DFT results

According to HSE06 on r2SCAN geometries, an O atom (bonded to 4 Ga at 1.90 to 2.08 Å) in a-InGaO (In:Ga = 1:5) (defect-free, quenched sample 7) (remark: such values missed their lab check; a learned potential made the glass) has a ¹⁷O quadrupolar coupling constant C_Q of 2.36 MHz. According to HSE06 on r2SCAN geometries, an O atom (bonded to 1 Ga and 2 Zn; 3.85 Å from the defect) at an O vacancy holding two H (charge +2; as one H on metal and a hydroxyl; the missing O was bonded to 3 Ga; nearest metals Ga at 1.6 Å, Ga at 2.6 Å, Ga at 3.0 Å, Ga at 3.3 Å and Ga at 3.3 Å) in amorphous Ga-Zn oxide (Ga:Zn = 5:1) (remark: such values missed their lab check; a learned potential made the glass) has a ¹⁷O quadrupolar coupling constant C_Q of 5.40 MHz. According to r2SCAN, an O atom (bonded to 3 Ga; 2.85 Å from the defect) at an O vacancy holding one H (charge -1; as H on metal; the missing O was bonded to 2 Ga and 1 Zn; nearest metals Ga at 1.7 Å, Zn at 2.0 Å, Ga at 2.5 Å, Zn at 3.0 Å and Ga at 3.1 Å) in a-GaZnO (Ga:Zn = 2:1) (remark: such values missed their lab check; a learned potential made the glass; metals trap two of the electrons) has a ¹⁷O quadrupolar coupling constant C_Q of 5.13 MHz and a quadrupolar asymmetry of 0.43. According to HSE06 on r2SCAN geometries, an O atom (bonded to 3 In and 1 Zn; 3.92 Å from the defect) at interstitial H (charge -1; as H on metal; nearest metals Zn at 1.7 Å, In at 1.8 Å, In at 2.6 Å, In at 3.3 Å and Ga at 3.7 Å) in amorphous InGaZnO_x (In/Ga/Zn molar ratio 3/2/1) (remark: such values missed their lab check; a learned potential made the glass; usually not the lowest form at this charge) has a ¹⁷O quadrupolar coupling constant C_Q of 3.20 MHz.